Calculated properties

HSE06 run on ferroelectric orthorhombic hafnium oxide, Sc_{Hf}–Ti_{Hf} (remark: some electrons of Sc_Hf–Ti_Hf(-6) may be the host's own; Sc_Hf–Ti_Hf(-6) may not be converged) finished: metastable (5-/6-) defect level above the top of the valence band = 5.77 eV, metastable (5-/6-) defect level below the bottom of the conduction band = 0.32 eV